DFT results

r²SCAN with HSE06 band edges predicts that Sn on Sb's site in Na2Sb4O7 [C2/c] (site 8f at 0.14 0.25 0.68) has a full width at half maximum of the emission band at 300 K for electron capture at charge 0 of 0.65 eV.

r²SCAN with HSE06 band edges gives a nickel-on-zinc substitution ($\mathrm{Ni_{Zn}}$) in monoclinic Ca$_{5}$ZnO$_{6}$ [#12] a full width at half maximum of the emission band at 300 K for electron capture at charge +1 of 0.77 eV.

r²SCAN with HSE06 band edges gives F on O's site in cristobalite-type BPO4 [I-4] a spectral width of the emission at T = 300 K (h⁺ capture, initial q = -1) of 0.92 eV.

r²SCAN with HSE06 band edges predicts that interstitial O in AlTaO4 [Pbcn] has a spectral width of the emission at T = 300 K (h⁺ capture, initial q = -2) of 0.71 eV.

r²SCAN with HSE06 band edges gives a magnesium-on-lutetium substitution ($\mathrm{Mg_{Lu}}$) in cubic LuGG (Lu$_{3}$Ga$_{5}$O$_{12}$) [#230] (remark: further charges may be stable) a full width at half maximum of the emission band at 300 K for electron capture at charge 0 of 0.69 eV.

r²SCAN with HSE06 band edges predicts that an oxygen-on-nitrogen substitution ($\mathrm{O_{N}}$) in w-boron nitride has a spectral width of the emission at T = 300 K (h⁺ capture, initial q = -1) of 1.13 eV.

DD-RSH-CAM gives a lithium-on-silicon substitution ($\mathrm{Li_{Si}}$) in 3C-carborundum a spectral width of the emission at T = 300 K (h⁺ capture, initial q = -1) of 0.41 eV.

r²SCAN+rVV10 with HSE06 band edges predicts that a barium-on-rubidium substitution ($\mathrm{Ba_{Rb}}$) in monoclinic Rb$_{2}$SrThS$_{4}$ [#10] (on the 1e position, fractional coordinates 0.5, 0.5, 0) (remark: further charges may be stable) has a spectral width of the emission at T = 300 K (h⁺ capture, initial q = 0) of 0.35 eV.

r²SCAN with HSE06 band edges gives Pd vacancy in BiCuPdSe3 [P212121] a spectral width of the emission at T = 300 K (h⁺ capture, initial q = +1) of 0.18 eV.

r²SCAN+rVV10 with HSE06 band edges predicts that Cd vacancy in Mg2CdSe3 [Cc] has a full width at half maximum of the emission band at 300 K for electron capture at charge -1 of 0.40 eV.

r²SCAN with HSE06 band edges gives a fluorine-on-oxygen substitution ($\mathrm{F_{O}}$) in tetragonal ordered BaHf$_{0.5}$Ti$_{0.5}$O$_{3}$ [#99] (Wyckoff site 1b, x = 0.5, y = 0.5, z = 0.96) (remark: further charges may be stable) a spectral width of the emission at T = 300 K (h⁺ capture, initial q = 0) of 0.63 eV.

HSE06 gives interstitial sulfur ($\mathrm{S_{i}}$) in chalcopyrite silver gallium disulfide [#122] a full width at half maximum of the emission band at 300 K for electron capture at charge +1 of 0.33 eV.

r²SCAN with HSE06 band edges predicts that a chlorine-on-oxygen substitution ($\mathrm{Cl_{O}}$) in xenotime erbium(III) phosphate has a spectral width of the emission at T = 300 K (h⁺ capture, initial q = -1) of 0.91 eV.

r²SCAN+rVV10 with HSE06 band edges predicts that a nitrogen-on-selenium substitution ($\mathrm{N_{Se}}$) in trigonal Ra$_{2}$SrSe$_{3}$ [#164] (Wyckoff site 1b, x = 0, y = 0, z = 0.5) has a spectral width of the emission at T = 300 K (h⁺ capture, initial q = -1) of 0.42 eV.

r²SCAN with HSE06 band edges predicts that a nitrogen-site vacancy ($\mathrm{V_{N}}$) in triclinic ZnGa$_{3}$ON$_{3}$ [#1] (site 1a: 0.15 0.33 0.44) (remark: further charges may be stable) has a full width at half maximum of the emission band at 300 K for electron capture at charge +3 of 0.56 eV.

r²SCAN with HSE06 band edges gives N on O's site in Ba3As2P4O16 [C2/c] (site 8f at 0.16 0.43 0.34) a full width at half maximum of the emission band at 300 K for electron capture at charge 0 of 0.74 eV.

r²SCAN with HSE06 band edges predicts that interstitial oxygen ($\mathrm{O_{i}}$) in orthorhombic Ba(NO$_{3}$)Cl [#62] (remark: further charges may be stable) has a full width at half maximum of the emission band at 300 K for electron capture at charge +1 of 0.60 eV.

r²SCAN with HSE06 band edges predicts that lithium on the holmium site ($\mathrm{Li_{Ho}}$) in monoclinic Li$_{6}$Ho(BO$_{3}$)$_{3}$ [#14] (remark: further charges may be stable) has a full width at half maximum of the emission band at 300 K for electron capture at charge -1 of 0.87 eV.

r²SCAN+rVV10 with HSE06 band edges gives a chromium-on-molybdenum substitution ($\mathrm{Cr_{Mo}}$) in bulk Janus 3R-molybdenum sulfoselenide a spectral width of the emission at T = 300 K (h⁺ capture, initial q = -1) of 0.28 eV.

r²SCAN+rVV10 with HSE06 band edges predicts that Te vacancy in Mg3CdTe4 [P-4m2] (site 2g at 0 0.5 0.63) has a spectral width of the emission at T = 300 K (h⁺ capture, initial q = +1) of 0.50 eV.

r²SCAN with HSE06 band edges gives interstitial La in La4Al2O9 [P21/c] a spectral width of the emission at T = 300 K (h⁺ capture, initial q = +2) of 0.57 eV.

r²SCAN with HSE06 band edges predicts that an oxygen-site vacancy ($\mathrm{V_{O}}$) in orthorhombic SrLaGa$_{3}$O$_{7}$ [#35] (Wyck. 4d, x/a = 0.15, y/b = 0, z/c = 0.81) (remark: further charges may be stable) has a spectral width of the emission at T = 300 K (h⁺ capture, initial q = 0) of 0.64 eV.

r²SCAN+rVV10 with HSE06 band edges gives an iron-on-cadmium substitution ($\mathrm{Fe_{Cd}}$) in cubic ordered Hg$_{0.25}$Cd$_{0.75}$Te [#215] a full width at half maximum of the emission band at 300 K for electron capture at charge +1 of 0.21 eV.

r²SCAN+rVV10 with HSE06 band edges gives a tin-on-antimony substitution ($\mathrm{Sn_{Sb}}$) in monoclinic diantimony trisulfide (Sb$_{2}$S$_{3}$) [#12] (crystallographic site 4i, (x, y, z) = (0.25, 0, 0.68)) (remark: further charges may be stable) a full width at half maximum of the emission band at 300 K for electron capture at charge 0 of 0.39 eV.